crystal & system & method & remark & result \\
\hline
fluorine-doped GeO$_{2}$ in the rutile (P42/mnm) structure (F on 2.08% of O sites, 1.5×10²¹ F atoms per cm³) & periodically repeated neutral dopants, lattice constants fixed at the undoped r2SCAN values, no SOC & DFT (r2SCAN) & not checked against measurements & v$_{doped}$/v$_{undoped}$ (band velocity at the Fermi surface, supercell folding corrected) 0.99; fraction of spectral weight remaining in the unfolded band at the Fermi surface (FS) 97 %; fraction of the band's weight on fluorine at the Fermi surface 1.0 %; fraction of the band on the replaced host atom prior to doping, at the Fermi surface 0.9 % \\
monoclinic HfO$_{2}$ & Fe$_{i}$, μ$_{tot}$(q = +1) = 3 μB, μ$_{tot}$(q = 0) = 2 μB & DD-r2SCAN & from an extrapolated curve; such values missed their lab check & relaxation energy in charge state 0, from the equilibrium geometry of charge state +1 1.31 eV \\